MgPd8P2 [C2/m] by r²SCAN -> ε″ (interband, 0.5 eV) 78, ε″ (interband, 0.75 eV) 53, ε″ (interband, 1 eV) 37, ε″ (interband, 1.25 eV) 25, ε″ (interband, 1.5 eV) 22, ε″ (interband, 2 eV) 16
trigonal Rb3GdSb2O6 [P-3m1] by r²SCAN -> NN Sb–O separation 1.94 angstrom, NN Gd–O separation 2.31 angstrom, NN Rb–O separation 3.01 angstrom
monoclinic AgB2PO6 [C2/c] by HSE -> computed bandgap 3.81 eV
rhombohedral Cs3LiNp3Se8 [R-3m] by r2SCAN+rVV10 -> average Cs Bader charge 0.80 e, average Li Bader charge 0.91 e, average Np Bader charge 1.91 e, average Se Bader charge -1.13 e
monoclinic C7H7N3O2 [Pc] by r2SCAN+rVV10 -> formation energy from the elements -0.04 eV/atom
TaWMo2 [P4/mmm] by r²SCAN -> shear modulus μ 122 GPa, Young's modulus (Y) 317 GPa, Poisson's ratio ν 0.30, mass per unit volume 14.3 g/cm^3, K 269 GPa, universal anisotropy 0.21
Tm2Au2In [P4/mbm] by r²SCAN -> average volume per atom 22.4 Å^3/atom
triclinic AlC3NH8Cl2 [P-1] by r2SCAN+rVV10 shifted to the HSE06 gap -> refractive index extrapolated to infinite wavelength 1.60, electronic dielectric constant 2.57, refractive index n (λ = 589 nm) 1.62, birefringence Δn at long wavelengths 0.051, birefringence (λ = 589 nm) 0.054, Abbe's number 60
Ba2TiTe4 [P21/m] by r2SCAN+rVV10 shifted to the HSE06 gap -> 589 nm refractive index for polarization 44° off the c-axis 3.30, 589 nm refractive index along an indicatrix axis inclined at 25° to a 3.51, real part of the refractive index for E ∥ b at 589 nm 3.83
Rb2KHoF6 [Fm-3m] by r²SCAN -> rubidium electric field gradient (Vzz) 0.00 ×10²¹ V/m², potassium electric field gradient (Vzz) 0.00 ×10²¹ V/m², holmium electric field gradient (Vzz) 0.00 ×10²¹ V/m², fluorine electric field gradient (Vzz) -0.84 ×10²¹ V/m², F quadrupolar asymmetry parameter ηQ 0.00
triclinic C10H6N6O3 [P-1] by r2SCAN+rVV10 -> me* at 3° from the (010) plane normal 3.6 m_e, effective mass mn* for electrons 3° away from the a axis 7.3 m_e
FeBrCl [Cmc21] by r2SCAN+U+rVV10 shifted to the HSE06 gap -> refractive index extrapolated to infinite wavelength 1.97, electronic dielectric constant 3.87, refractive index n (λ = 589 nm) 2.02, birefringence Δn at long wavelengths 0.092, birefringence (λ = 589 nm) 0.110, Abbe's number 23
orthorhombic BaLaCuS3 [Pnma] by r2SCAN+rVV10 -> me* (DOS) 0.73 m_e, conduction-band effective DOS at 300 K 1.6e+19 per cm³, energy separation to the next conduction band 0.33 eV, mh* 1.6 m_e, mh* (DOS) 1.6 m_e, effective density of states in the valence band at 300 K 5e+19 per cm³
Ba3RhIn [Pm] by r²SCAN -> plasma energy ħω_p 1.54 eV, root-mean-square Fermi velocity 2.17 ×10⁵ m/s, figure of merit ρ0λ 49.3 ×10⁻¹⁶ Ω m², smallest principal plasma frequency 1.31 eV, plasma frequency along the direction where it is highest 1.66 eV, product of resistivity and electron mean free path along the most favourable axis 43.1 ×10⁻¹⁶ Ω m²
tetragonal La4YN5 [I4] by r²SCAN -> K 120 GPa
ZrTiSe4 [P2/m] by r2SCAN+rVV10 -> plasma energy ħω_p 0.23 eV, root-mean-square Fermi velocity 1.98 ×10⁵ m/s, smallest principal plasma frequency 0.14 eV, plasma frequency along the direction where it is highest 0.27 eV